Calculated properties

Hf5Mn4Ga (P4/mmm) was studied in PBEsol, where its N(E) within ~0.2 eV of EF equals 0.932 states/eV per atom, its spin polarisation near the Fermi level equals -39.70 %, its G_VRH equals 63.59 GPa, its Young's modulus E in the Hill approximation equals 168.4 GPa, its C11 equals 276.8 GPa and its C12 equals 97.23 GPa.

Within MACE-MPA-0 (machine-learned potential), substitutional Pt (Pt_Sn) in α-tin (1 in 32) is found to have a substitutional energy of -0.3 eV.

Within PBEsol, W at the Co position (W_Co) in Co2AlSi2 (P-3m1) (1 in 12) is found to have a N(E) within ~0.4 eV of EF of 0.409 states/eV per atom.

Within HSE06, Sn at the Si position (Sn_Si) in CaPd2GeSi (I4mm) (1 in 5) is found to have a substitutional energy of 0.2 eV.

A neutral Sn vacancy (14-fold site) in Nb4Sn3 (I4/mmm) (35-atom cell) was studied in HISS, where its N(E) within ~0.4 eV of EF equals 0.478 states/eV per atom.

GaAl4PAs4 (Imm2) was studied in HSEsol, where its calculated direct gap Eg,dir equals 2.121 eV.

Within PBEsol, HfCoSi2 (Cmcm) is found to have a N(E) within ~0.2 eV of EF of 0.399 states/eV per atom, a G_VRH of 61.44 GPa, a Young's modulus E in the Hill approximation of 165.4 GPa, a polycrystalline Poisson's ratio ν (Hill average) of 0.346, an aggregate compressional wave velocity VP of 5.501 km/s and an isotropic aggregate VS of 2.666 km/s.

Within r2SCAN, a neutral Al-on-La antisite in La2Rh4AlGe3 (P-4m2) (40-atom cell) is found to have a N(E) within ~0.4 eV of EF of 0.532 states/eV per atom.

The (001) surface of K2Na2ThO4 (C2/m) (7.1 Å film) was studied in r2SCAN+D3(BJ)-ATM, where its calculated Eg equals 2.0 eV.

Within HSE06, O at the N position (O_N) in InGaAl2N4 (P-42c) (1 in 16) is found to have a calculated widest band gap in the vicinity of the Fermi level of 2.791 eV and a calculated electronic gap between occupied and empty levels of 0.000 eV.

Nb at the Fe position (Nb_Fe) in FeGa3 (iron trigallide) (P4_2/mnm) (1 in 8) was studied in r2SCAN+rVV10 (remark: doubtful), where its net μ_spin per cell equals 1 Bohr magnetons and its maximum local spin moment equals 1.342 Bohr magnetons.

A freestanding sheet of MgVI4 (P2/m) (2 layers) was studied in MS1, where its calculated Eg equals 2.5 eV.

As at the Sn position (As_Sn) in Si3Ge2Sn (I-4m2) (20% As) was studied in MS1, where its calculated widest band gap in the vicinity of the Fermi level equals 0.737 eV and its calculated electronic gap between occupied and empty levels equals 0.000 eV.

Within HSE06, a neutral Al vacancy (13-fold site) in CoAl4 (I4/mmm) (25-atom cell, Co-rich) (remark: doubtful: it includes the strain energy of another functional's geometry) is found to have a formation enthalpy of 2.1 eV.

Co8P8Te5Se3 (P1) was studied in evGW@r2SCAN, where its calculated Eg equals 1.2 eV.

Within MACE-MPA-0 (machine-learned potential), K at the Ba position (K_Ba) (14-fold site) in Ba5P4 (Cmce) (1 in 20) is found to have a substitutional energy of 0.7 eV.